Calculated properties

crystal; space group; system; method; remark; defect formation energy [eV]
Sr₂Pt₄Zn₃In; #115; neutral missing Sr atom, 30-atom cell, from the pure elements; r2SCAN; -; 3.80
La₅YSb₆; #12; neutral interstitial Cu, 36-atom cell, from the pure elements; MACE-MPA-0 (machine-learned potential); -; 0.07
Hg₂Zn₂Se₃Te; #115; neutral Se-on-Te antisite defect, 32-atom cell, from the pure elements; vdW-DF2; doubtful: it includes the strain energy of another functional's geometry; -0.68
In₂Ga₆As₃Sb₅; #42; neutral Ga-on-In antisite defect, 32-atom cell, from the pure elements; LDA; doubtful: it includes the strain energy of another functional's geometry; 0.02
Hf₂V₃Rh; #166; neutral vanadium-on-Rh antisite defect, 24-atom cell, from the pure elements; MS0; doubtful: it includes the strain energy of another functional's geometry; 2.10
ZrTiAs₂Te₂; #44; neutral As-on-Ti antisite defect, 30-atom cell, from the pure elements; HSE06; doubtful: it includes the strain energy of another functional's geometry; 4.35
Ba₅Pd₂Au; #69; neutral missing Au atom, 32-atom cell, from the pure elements; r2SCAN; -; 1.91
Zn₈SSeTe₆; #25; neutral Te-on-Zn antisite defect (next to 1 S, 1 Se and 2 Te), 32-atom cell, from the pure elements; PBEsol; -; 2.70
BaAg₃In₄; #123; neutral missing Ag atom (8-fold site), 32-atom cell, from the pure elements; PBEsol; -; 0.50
LaNi₂Si₂; #129; neutral missing La atom, 30-atom cell, from the pure elements; r²SCAN+rVV10; -; 4.93
CsCl₂; #139; neutral missing Cl atom (6-fold site), 30-atom cell, Cl-rich; PBEsol; -; 1.20
Ti₃SnN; #63; neutral missing Sn atom, 30-atom cell, from the pure elements; WC; doubtful: it includes the strain energy of another functional's geometry; 3.12